Computed values

Cl₂MnO₂Sn₂ (No. 12)
functional: r²SCAN
remark: not the ground state
net spin moment: 0.71 μ_B/atom

Co₃FePd₂(101̄0) (No. 164), 9.0 Å thick film
functional: HSEsol
net spin moment: 1.64 μ_B/atom

B₆Nb₂Y, (101̄0) slab, ~14 Å thick ({11-20} of the parent hexagonal lattice), outermost Nb replaced by Cr
functional: r²SCAN
net spin moment: 0.22 μ_B/atom

MnSbTi(010) (No. 62), 7.6 Å thick film
functional: BLYP
remark: doubtful
net spin moment: 0.67 μ_B/atom

Co₃Fe₅NiPd(110) (No. 99), 5.7 Å thick film
functional: vdW-DF
net spin moment: 2.03 μ_B/atom

Ba₄Co₂Cu₄O₄SSe₃ (No. 38)
functional: r²SCAN
remark: doubtful: the cells may be in different spin or electronic states, so their differences needn't come from the stated change
net spin moment: 0.31 μ_B/atom

Au₈Ni(001) (No. 139), 4.0 Å thick film
functional: PBEsol
net spin moment: 0.06 μ_B/atom

TmH3 (P63/mmc)
functional: PBEsol+SOC
net spin moment: 0.38 μ_B/atom

Pt₃Ti₂Zn(100) (No. 12), 12.3 Å thick film
functional: HSE12
net spin moment: 0.12 μ_B/atom

AlFeMnNb(110) (No. 216), 6.2 Å thick film
functional: TASK
net spin moment: 1.05 μ_B/atom

CdDy₂Pd₂ (No. 127)
functional: rMS-RPBEl
net spin moment: 1.90 μ_B/atom

CoCu₃Ni₄(112̄0) (No. 156), 4.9 Å thick film
functional: r²SCAN
net spin moment: 0.59 μ_B/atom